First-principles data

Q: What does HSE06 give for RbSr(CO$_3$)F in P$\bar{6}$m2?
A: The computed least direct gap is 5.96 eV.

Q: What does r²SCAN, at 300 K with vibrations give for La2Ir3Al9 in Cmcm?
A: The volume at 300 K with vibrations by r2SCAN is 17.62 Å³ per atom.